Simulation summary

Task: estimate the RPBE+D4 result for Ti-doped Ir(111)/bilayer graphene coincidence interface (one solute atom per 0.83 nm², matched at 13:16 surface cells, rotated by 13.9°, graphene strained by -0.5% and -0.5%) (remark: the same calculation in r2SCAN missed its lab check; an idealized interface, with no sites tried inside the graphene).
Answer: Rice-Wang ΔW_sep per solute, solute retained on the cleaved Ir surface (< 0 embrittling) 0.03 eV